Simulation summary

According to GGA-PBEsol, the W$_3$Ta(010) surface in Cmmm (4.5 Å thick) has a surface energy of 3.31 J m-2. According to GGA-PBE, the In$_3$P$_2$As(11$\bar{2}$0) surface in P3m1 (4.2 Å thick) (remark: doubtful: it includes the strain energy of another functional's geometry) has a surface energy of 0.42 J m-2.